Within PET-OMAD-S (machine-learned potential), CsKAgSb (space group Ama2) is found to have a bulk modulus of 16 GPa.

W2IrRh (space group Pmm2, No. 25) was studied in PET-OMat-S (machine-learned potential), where its bulk modulus equals 294 GPa.

Within hybrid DFT (HSE06), TiGe3N4O2 (space group P1, No. 1) is found to have a bulk modulus of 91 GPa.

Within DFT-PBEsol, Ga6AlBi7 (space group R3m, No. 160) is found to have a bulk modulus of 42 GPa.

Within EAM (force field), CuAg (space group P-3m1, No. 164) is found to have a bulk modulus of 112 GPa.

Within hybrid DFT (HSE06), In2HfN3 (space group P-3m1, No. 164) is found to have a bulk modulus of 166 GPa.

AlIn3S4 (space group Pm-3m, No. 221) was studied in DFT-PBEsol, where its bulk modulus equals 70 GPa.

Within PET-OMat-S (machine-learned potential), HfTa2Zr3N6 (space group P-6m2) is found to have a bulk modulus of 273 GPa.

Within DFT-PBEsol, RbSrSbCl6 (space group P312) is found to have a bulk modulus of 12 GPa.

Ba2AlAsO6 (space group Fm-3m, No. 225) was studied in DFT-PBEsol, where its bulk modulus equals 166 GPa.

Within DFT-PBEsol, HgSc2Se4 (space group P-42m, No. 111) is found to have a bulk modulus of 26 GPa.

Within SevenNet-l3i5 (machine-learned potential), Fe2Pd3Cu (space group P4/mmm, No. 123) is found to have a bulk modulus of 247 GPa.

Within DFT-PBEsol, Au10CoNi (space group I4/mmm, No. 139) (remark: not the ground state) is found to have a bulk modulus of 178 GPa.

Within PET-OMAD-S (machine-learned potential), ZrTa2Ru (space group P4mm, No. 99) is found to have a bulk modulus of 174 GPa.

MgAuCuGa (space group F-43m, No. 216) was studied in SG4, where its bulk modulus equals 108 GPa.

Within MACE-MPA-0 (machine-learned potential), Sr2CdSn3 (space group Cm, No. 8) is found to have a bulk modulus of 33 GPa.

Within PET-OMat-S (machine-learned potential), Y3SeP2 (space group Immm, No. 71) is found to have a bulk modulus of 82 GPa.

SrPdNi (space group Imma, No. 74) was studied in SevenNet-0 (machine-learned potential), where its bulk modulus equals 68 GPa.

CsZnGaF6 (space group P312) was studied in SevenNet-l3i5 (machine-learned potential), where its bulk modulus equals 34 GPa.

Within DFT-PBEsol, VAgGa (space group P4/nmm, No. 129) is found to have a bulk modulus of 137 GPa.

GaAl5SbAs5 (space group P3m1, No. 156) was studied in DFT-PBEsol, where its bulk modulus equals 67 GPa.

Zn5In2S8 (space group I-4m2) was studied in PET-OMat-S (machine-learned potential), where its bulk modulus equals 51 GPa.

NiSnO2 (space group P6_3/mmc, No. 194) was studied in DFT-PBEsol (remark: not the ground state; doubtful), where its bulk modulus equals 152 GPa.

Within DFT-PBEsol, SrAuSi (space group Pmma) is found to have a bulk modulus of 64 GPa.